First-principles data

crystal & space group & theory & absorption cross section per unit volume of a small sphere in water from 400 to 700 nm [μm²/μm³] & absorption cross section per unit volume of a small sphere in water from 700 to 1350 nm [μm²/μm³] \\
\hline
Ca3Pd3Zn & Cmcm & r2SCAN meta-GGA & 33 & 5.7 \\
Sr2PtZn4Ga3 & P-4m2 & r2SCAN meta-GGA & 21 & 5.0 \\
Ca2Ir2In3 & C2/m & r2SCAN meta-GGA & 19 & 6.1 \\
Sr2InAl & Amm2 & r2SCAN meta-GGA & 30 & 6.4 \\
InSnSe & P-3m1 & r2SCAN+rVV10 & 7.0 & 1.2 \\
WCr2Al & Fm-3m & r2SCAN meta-GGA & 5.3 & 3.2 \\
Ni4In3Ga2 & C2/m & r2SCAN meta-GGA & 16 & 5.7 \\
CaY3Ir8 & R3m & r2SCAN meta-GGA & 11 & 2.7 \\